| crystal | space group | method | Reuss bulk modulus at 300 K from a machine-learning interatomic potential [GPa] |
|---|---|---|---|
| Li3Tl7 | P63mc, no. 186 | a learned potential, Reuss's bound at 300 K, on a structure that the potential relaxed and DFT didn't | 29.9 |
| Nb2SnB | P63/mmc, no. 194 | PET-OMAD, Reuss's bound at 300 K (on a structure that the potential relaxed and DFT didn't) | 138 |
| Mg5Rh6Sb6 | Im-3m, no. 229 | a learned potential, Reuss's bound at 300 K, on a structure that the potential relaxed and DFT didn't | 99.2 |
| Zr5BBi3 | P63/mcm, no. 193 | a learned potential, Reuss's bound at 300 K, on a structure that the potential relaxed and DFT didn't | 109.6 |
| Mo2ZnB2 | Pmmn, no. 59 | a learned potential, Reuss's bound at 300 K, on a structure that the potential relaxed and DFT didn't | 197.7 |
| LuFeB2 | Pnma, no. 62 | a learned potential, Reuss's bound at 300 K, on a structure that the potential relaxed and DFT didn't | 157.2 |
| LuMnC2 | P63/mmc, no. 194 | a learned potential, Reuss's bound at 300 K, on a structure that the potential relaxed and DFT didn't | 151.3 |
| RbSr2LuSi2O8 | P-3, no. 147 | a learned potential, Reuss's bound at 300 K, on a structure that the potential relaxed and DFT didn't | 95.6 |